Crystal  Functional  Result
Si hopping along Si²⁺-O-Si⁴⁺ at a Si(110)/SiO2 interface, model A (across 2: Si-O-Si 128°)  r²SCAN (VASP, on a learned potential's structure, mesh: 2)  energy barrier for the hop 1.59 eV
substitutional B on Si site 3 of plane 4, with 4 Si nearest neighbors, in sample 6 of an amorphous Ti₀.₅₀Si₀.₅₀ contact to Si  r²SCAN (our DFT code, on VASP's structure)  segregation energy ΔE_seg vs. bulk -0.3 eV; n-SBH change 0.684 eV
Al for Si in plane 1 (site 1, with 2 Ge and 2 Si as neighbours) at a contact of amorphous Ti0.50(Si,Ge)0.50 on Si0.5Ge0.5, sample 13  HSE06 + spin-orbit coupling  segregation energy ΔE_seg vs. bulk -0.41 eV; n-SBH change 0.130 eV
tin interstitial at site 2 (3 Ti and 6 Si neighbours) in an amorphous Ti₀.₅₀Si₀.₅₀ contact layer on silicon (sample 1)  HSE06 + spin-orbit coupling  segregation energy ΔE_seg vs. bulk 1.27 eV; n-SBH change 0.063 eV
S-doped Cu Σ5(210) GB (interstitial site 1)  LDA (CP2K, on a learned potential's structure, grid ry: 600, mesh ang: 28, transmission mesh ang: 130)  specific resistance 0.75 fΩ m²
P for Si in the film (site 1, with 1 Ti and 3 Si as neighbours) at a contact of amorphous Ti0.50Si0.50 on Si, sample 4  HSE06 (VASP, unrelaxed, k points: 2)  segregation energy ΔE_seg vs. bulk -0.81 eV; n-SBH change -0.151 eV
O₂ on a one-atom-thick Pt overlayer on Ir(111) with 3/8 ML of O adatoms at sites neighboring the pair  the mean of r²SCAN and BEEF-vdW  Ea for O₂ dissociation 1.08 eV; dissociative adsorption energy of O₂ 0.90 eV; work function of the surface without the incoming O₂ 6.23 eV
O/Au(111) at +2% strain  BEEF-vdW (VASP, free layers: 2, k points: 12, layers: 4, spin orbit: False)  O adatom adsorption energy (1/4 ML) -0.03 eV; perpendicular O–substrate stretch at θ = 1/4 ML 329 cm⁻¹